Th3Cd2C in P4132, no. 213, (210) face
functional: DFT-r2SCAN
γ_surf: 1.1 J/m2

CaMnO3 in Pnma
functional: r²SCAN with independent particles and HSE06's gap
spread in the absorption edge across light polarizations: 0.02 eV
IPA optical dielectric constant: 6.69
theoretical maximum solar cell efficiency for a film 30 nm thick: 5.4 %
α(589 nm): 0.00 per μm

CaLa4Mo2O12 in C2/m, no. 12
functional: r²SCAN+U
E_form: -3.2 eV atom⁻¹

Sb3AsTe2 in C2/c, no. 15
functional: r²SCAN+rVV10
intermediate-to-maximum principal plasma frequency ratio: 0.84
solar-weighted absorptance of a planar surface: 10 %
visible light transmittance of a film 200 nm thick: 0.00 %
localized surface plasmon resonance quality factor −ε1/ε2 at 555 nm: 2.72
power reflection coefficient at 555 nm: 88 %
555 nm reflectivity contrast between light polarizations: 1 points

Mg2ZnS3 in Cmc21, no. 36, temperature: 600, bands: hse06, carriers: electrons, doping: 19
functional: perturbation theory (r²SCAN)
high-frequency dielectric constant ε∞ used in the AMSET calculation: 4.2

CaNi2Si2 in I4/mmm
functional: DFT-r2SCAN
minimum over directions of the phonon-limited resistivity ρ at 300 K (r2SCAN, with SOC correction if any): 12.32 μΩ-cm

Ti3In2 in P4/m
functional: DFT-r2SCAN
largest atom-resolved magnetic moment: 1.27 Bohr magnetons
magnetic polarization J: 0.00 T
magnitude of the spin polarization at the Fermi level: 0.00 %
magnetic energy difference ΔE = E_other − EFM (lowest-energy other order): -24 meV per magnetic atom

AuGe4 in Ccce, no. 68, (010) face, alternative termination
functional: DFT-r2SCAN
work function Φ: 4.6 eV

LaPtIn in P-62m, no. 189, (11-20) face
functional: DFT-r2SCAN
γ_surf: 1.1 J/m2

ZrVO4 in P2/c, gap: HSE06, wavelength: 193, thickness: 500
functional: DFT-r2SCAN
theoretical Kane energy EP of the lowest direct interband transition: 0.02 eV

MgTlIn in P-62m
functional: DFT-r2SCAN
V/N: 26 Å³/atom

SrRhBi in Pnma, no. 62
functional: r²SCAN+rVV10, with independent particles
thin-film extinction coefficient (k) at λ = 365 nm: 1.71
film refractive index at 365 nm: 2.59

ZrBe13 in Fm-3c, no. 226
functional: DFT-r2SCAN
pressure coefficient of the highest zone-center phonon frequency: 6.76 cm⁻¹ per GPa
mode Grüneisen parameter γi for the highest zone-centre optical mode: 1.13
dω/dP of the highest Raman-active mode: 7.33 cm⁻¹ per GPa
min. mode Gruneisen parameter at Γ (wavenumbers over 50 cm⁻¹): 0.80
bulk modulus from hydrostatic compression: 127 GPa
ω_max(Γ) without LO-TO splitting: 757 cm-1

GaAlSb2 in R3m
functional: r²SCAN with the gap of HSE06, with independent particles
highest principal refractive index n_max (1550 nm): 3.54

Gd6WO12 in R-3, no. 148
functional: derived from displacements and Berry phases for the dielectric response (r²SCAN)
average frequency ω_avg of the polar lattice vibrations: 169 cm-1

Ti6C3O2 in C2/m, no. 12
functional: DFT-r2SCAN
minimum over directions of the phonon-limited resistivity ρ at 300 K (r2SCAN, with SOC correction if any): 24.59 μΩ-cm

Cu2HgIn2 in P4/mbm, no. 127
functional: r²SCAN, with independent particles
thin-film extinction coefficient (k) at λ = 365 nm: 2.97
film refractive index at 365 nm: 0.83

Sc3GeN2 in C2/m, no. 12
functional: DFT-r2SCAN
total magnetic moment per atom: 0.0 μB/atom

chalcopyrite ZnSiAs2 in I-42d, temperature: 150
functional: Boltzmann equation in r²SCAN
κl,avg (150 K, phonon BTE, r2SCAN): 51.27 W/m·K
lowest directional κL at 150 K (r2SCAN, phonon BTE): 49.67 W/m·K
anisotropy factor κ_lat(max)/κ_lat(min) at T = 150 K from the BTE with the r2SCAN meta-GGA: 1.05
average phonon linewidth-to-frequency ratio at 150 K from the Boltzmann transport equation with r2SCAN: 0.19 %

TiRu6P4 in P-6m2, no. 187
functional: G₀W₀@r²SCAN
G0W0 electron lifetime at 2 eV: 4.7 fs
G₀W₀ IMFP for 2 eV electrons: 1.4 nm
G₀W₀ IMFP for 5 eV electrons: 0.7 nm
hot-hole lifetime at 2 eV (G0W0): 5.2 fs
hole λ_inel (2 eV, G₀W₀): 0.9 nm

BaMg2Cl6 in P-31m
functional: DFT-r2SCAN
V/N: 27 Å³/atom

chalcopyrite MgSnP2
functional: DFT-HSE06
theoretical band-gap energy: 2.1 eV

Nb3Pd in Pm-3n, no. 223
functional: DFT-r2SCAN
theoretical band-gap energy: 0.0 eV

Gd4SiS3 in I4/mmm, no. 139
functional: DFT-r2SCAN
total magnetic moment per atom: 0.0 μB/atom

Mn3FeGe2 in Ibam, no. 72
functional: DFT-r2SCAN
V/N: 15 Å³/atom

Tm5Y11O24 in P1
functional: at 0 K, r²SCAN
largest clamped electro-optic coefficient: 0.12 pm/V
maximum clamped n³r/ε (ε along the applied field): 0.07 pm/V
clamped (n³r)_max: 0.8 pm/V

Pd13Ge2 in P-1, no. 2, (212) face
functional: DFT-r2SCAN
γ_surf: 1.4 J/m2

ordered Mg0.5Zn0.5S in P-4m2, no. 115
functional: r²SCAN+rVV10
min ω_opt(Γ): 106 cm-1
highest zone-centre vibrational frequency including the LO shift: 427 cm-1
average frequency ω_avg of the polar lattice vibrations: 299 cm-1

stannite-type Cu2CdSiTe4
functional: r²SCAN+rVV10
κph,a (300 K, r2SCAN BTE): 5.37 W/m·K
κph(300 K) parallel to b from the Peierls–Boltzmann equation at the r²SCAN level: 5.37 W/m·K
κph ∥ c (300 K, BTE, r2SCAN): 4.18 W/m·K
thermal-conductivity-weighted median phonon mean free path at 300 K from r2SCAN BTE calculations: 111.8 nm
isotopically pure average lattice thermal conductivity at 300 K (r2SCAN, BTE): 5.04 W/m·K
4-phonon to total scattering rate ratio for heat-carrying modes (phonon BTE, r2SCAN, 300 K): 18.0 %

MgVO3 in Cmcm
functional: r²SCAN+U
mean linear CTE at 300 K (r2SCAN+U, full QHA): 1.7 ×10⁻⁶ K⁻¹
fraction of the positive contribution to thermal expansion canceled by modes with negative Grüneisen parameters at 300 K (r2SCAN+U): 67 %

CaRh3Ge7 in R-3c
functional: r²SCAN, for the best-conducting or the mean polarisation
remark: above a zero of ε1 at 0.60 eV that is too damped to count
lowest plasmon energy (best-conducting or mean polarization): 17.74 eV

Mn2Fe5Al in I4/mmm, no. 139, (100) face
functional: DFT-r2SCAN
work function Φ: 4.1 eV